Calculated properties

[r2SCAN meta-GGA] Pb4Zr3TiO12(101) slab [I4mm]: specific surface energy = 1.01 J m⁻²
[r2SCAN meta-GGA] Li2CdGeS4 [Pmn2_1]: lowest energy change on exchanging the positions of two dissimilar atoms = 0.28 eV
[band alignment in G0W0 (on r2SCAN's bands)] ScInTe3 [Cmc21], (010) surface: ionization energy (G0W0) = 5.99 eV, E_vac − E_CBM (G0W0, most stable face) = 4.65 eV
[r2SCAN+rVV10] Gd2Os [P-3m1]: maximum on-site magnetic moment = 7.11 μ_B, Js = 0.00 T, magnitude of the spin polarization at the Fermi level = 0.00 %, FM stabilisation energy against the most favourable competing order = -32 meV per magnetic atom
[r2SCAN meta-GGA] Y2FeSbO7 [Imma], (011) surface (remark: may be polar): specific surface energy = 1.20 J m⁻²
[r2SCAN meta-GGA] RhAsSe(201) slab [P2_13]: specific surface energy = 1.39 J m⁻²
[HSEsol] Ca7LaAg16Te16 [P-3m1]: volumetric mass density = 6.46 g/cm3, formation energy with respect to competing phases = 42 meV per atom
[r2SCAN+rVV10] Y3ThAs4 [Cmmm], (010) surface: specific surface energy = 0.95 J m⁻²